Formula & Space group & Case & Functional & Density of states within about 0.2 eV of the Fermi energy [states/eV per atom] \\
\hline
hexagonal HfPdIn(101̄0) & P6̄2m & 19.7 Å thick & r²SCAN & 0.516 \\